First-principles data

Formula, System, Method, Remark, Mean ΔE_rxn per molecule [eV], Reaction energy for refilling the vacancy left by the most weakly bound molecule [eV]
amorphous Al2O3 with 7.2 OH per nm², "full inhibitor layer of butanal (bound by butanal → C4H8O*), 1.11 nm² cell, 4.5 molecules per nm²", r2SCAN+rVV10, this method missed its lab check on layers' densities and losses; one patch of a glass that a learned potential made; the slab has a lower form; this layer may not form, -0.83, -1.09
clean molybdenum (110) surface, "full inhibitor layer of CF3COOH (bound by CF3COOH → C2OF3* + O* + ½ H2), surface cell area 1.54 nm², 3.9 molecules nm⁻²", r2SCAN+rVV10, this method missed its lab check on layers' densities and losses; the first product reacted further, -3.87, -2.77
non-crystalline HfO₂ with 6.7 surface OH groups per square nanometer, "full inhibitor layer of iodoethane (bound by EtI → C2H5* + I*), surface cell area 1.19 nm², 1.7 molecules nm⁻²", r2SCAN+rVV10, this method missed its lab check on layers' densities and losses; one patch of a glass that a learned potential made, -1.33, -1.31
clean ruthenium (0001) surface, "full inhibitor layer of trimethylamine (bound by NMe3 → C3H8N* + ½ H2), surface cell area 1.57 nm², 3.2 molecules nm⁻²", RPBE//r2SCAN+rVV10, r2SCAN+rVV10 missed its lab check on layers' densities and losses, 0.69, 1.29
clean copper (111) surface, "full inhibitor layer of phenylphosphonic acid (bound by PhPO3H2 → PC6H6O3* + ½ H2), surface cell area 1.48 nm², 4.7 molecules nm⁻²", r2SCAN+rVV10, this method missed its lab check on layers' densities and losses, -1.82, -1.71
clean tungsten (110) surface, "full inhibitor layer of 1,3-diisopropylimidazol-2-ylidene (bound by IiPr → C9H15N2* + ½ H2), surface cell area 1.48 nm², 1.3 molecules nm⁻²", rev-vdW-DF2//r2SCAN+rVV10, r2SCAN+rVV10 missed its lab check on layers' densities and losses, -3.33, -3.25
pristine (100) surface of TiN, "full inhibitor layer of diethyl sulfide (bound by Et2S → C2H5S* + C2H5*), surface cell area 1.78 nm², 2.2 molecules nm⁻²", optB88-vdW//r2SCAN+rVV10, r2SCAN+rVV10 missed its lab check on layers' densities and losses, -1.40, -1.35
amorphous SiO2 with 4.1 OH per nm², "full inhibitor layer of imidazole (bound by imidazole → imidazole*), 1.45 nm² cell, 4.8 molecules per nm²", HSE06-D3(BJ)//r2SCAN+rVV10, r2SCAN+rVV10 missed its lab check on layers' densities and losses; one patch of a glass that a learned potential made; the slab has a lower form; this layer may not form, -1.00, -0.80